- CeNi2Si2 in I4/mmm, on the lattice of CeNi2As2: DFT (PBEsol) (remark: doubtful) density of states within about 0.2 eV of the Fermi level 1.452 states/eV per atom
- Li2HN in R3m: HSE03 calculated band gap 3.79 eV
- Hg4SeTe3 in P-43m: Stillinger-Weber (force field) lowest optical phonon at the zone centre (negative if imaginary) 53.43 cm⁻¹
- Ge7Pb in Pmm2: DFT (PBE) density of states within about 0.2 eV of the Fermi level 0.085 states/eV per atom
- gallium oxide (Ga2O3) in R-3: DFT (PBE) bulk modulus 160 GPa [lab value: Ga2O3 (β, C2/m): bulk modulus = 185 GPa (Voigt average from measured single-crystal stiffnesses)]
- AsBrCd2 in P3m1: DFT-LDA (remark: doubtful: it includes the strain energy of another functional's geometry) energy of formation -0.33 eV per atom
- Co3Fe5 in Im-3m: DFT (PBEsol) lattice constant a 5.604 Å, density 8.606 g/cm³, mean distance to the nearest neighbour 2.427 Å, shortest distance from Fe to its first shell of neighbours 2.427 Å, longest distance from Fe to its first shell of neighbours 2.427 Å
- ScBN2 in P3m1: rev-vdW-DF2 hole mass (harmonic mean over directions) 1.108 m_e